Calculated properties

[PBEsol] Si: the Si(001) surface with 3 O and 1 H added, structure ead46a: energy from the start = -0.35 eV